Within r2SCAN, against HSE06's band edges, manganese replacing selenium in orthorhombic TeSeO4 (space group No. 46) is found to have a donor energy level below the bottom of the conduction band of 2.74 eV and an acceptor charge transition level referenced to the VBM of 1.79 eV.
Within r2SCAN+rVV10, against HSE06's band edges, molybdenum replacing copper in monoclinic ordered CuGaTe1.5S0.5 (space group No. 5) is found to have a donor energy level below the bottom of the conduction band of 0.56 eV, an acceptor charge transition level referenced to the VBM of 0.96 eV, a min(ET − EV, EC − ET) for the deepest defect level of 0.56 eV, a peak emission energy Eem of the defect of 0.76 eV and a classical barrier for nonradiative carrier capture of 0.93 eV.
Within r2SCAN, against HSE06's band edges, copper replacing magnesium in tetragonal magnesium boron nitride (space group No. 123) is found to have a donor energy level below the bottom of the conduction band of 0.40 eV and a min(ET − EV, EC − ET) for the deepest defect level of 0.40 eV.
Within r2SCAN, against HSE06's band edges, vanadium replacing gallium in rhombohedral ZnGaPS (space group No. 160) is found to have a donor energy level below the bottom of the conduction band of 2.48 eV, an acceptor charge transition level referenced to the VBM of 2.07 eV and a min(ET − EV, EC − ET) for the deepest defect level of 0.71 eV.
A cobalt interstitial defect in γ-yttrium disilicate (space group No. 14) was studied in r2SCAN, against HSE06's band edges, where its donor energy level below the bottom of the conduction band equals 1.73 eV, its acceptor charge transition level referenced to the VBM equals 5.39 eV and its min(ET − EV, EC − ET) for the deepest defect level equals 2.94 eV.
A copper interstitial defect in monoclinic Ag2CdSnTe3S (space group No. 8) was studied in a hydrogen-like model (on r2SCAN+rVV10's band mass) (remark: a hydrogen-like estimate), where its donor energy level below the bottom of the conduction band equals 0.01 eV and its min(ET − EV, EC − ET) for the deepest defect level equals 0.01 eV.
Interstitial Co in Ag2BeSiS4 (space group I-4) was studied in r2SCAN, against HSE06's band edges, where its donor energy level below the bottom of the conduction band equals 1.41 eV, its acceptor charge transition level referenced to the VBM equals 2.86 eV and its min(ET − EV, EC − ET) for the deepest defect level equals 1.41 eV.
Within r2SCAN, against HSE06's band edges, germanium replacing tantalum in monoclinic lanthanum tantalate (space group No. 14) is found to have a donor energy level below the bottom of the conduction band of 3.81 eV, an acceptor charge transition level referenced to the VBM of 1.22 eV and a min(ET − EV, EC − ET) for the deepest defect level of 1.22 eV.
A magnesium interstitial defect in monoclinic Ag2(ClO4)(SCN) (space group No. 15) was studied in r2SCAN, against HSE06's band edges, where its donor energy level below the bottom of the conduction band equals 2.33 eV and its min(ET − EV, EC − ET) for the deepest defect level equals 1.72 eV.
Fe on B's site in MgB7 (space group Imma) was studied in r2SCAN, against HSE06's band edges, where its donor energy level below the bottom of the conduction band equals 1.19 eV, its acceptor charge transition level referenced to the VBM equals 1.45 eV and its min(ET − EV, EC − ET) for the deepest defect level equals 0.96 eV.
Within r2SCAN, against HSE06's band edges, V on Si's site in SiO2 (space group Cm) is found to have a donor energy level below the bottom of the conduction band of 4.35 eV, an acceptor charge transition level referenced to the VBM of 5.37 eV and a min(ET − EV, EC − ET) for the deepest defect level of 3.06 eV.
Within r2SCAN, against HSE06's band edges, a hydrogen interstitial defect in cubic Ag3Ge5P6 (space group No. 217) is found to have a donor energy level below the bottom of the conduction band of 0.05 eV, a min(ET − EV, EC − ET) for the deepest defect level of 0.05 eV, an acceptor charge transition level referenced to the VBM of 0.88 eV and a defect formation energy of interstitial hydrogen in the +1 charge state for EF at the top of the valence band of 0.90 eV.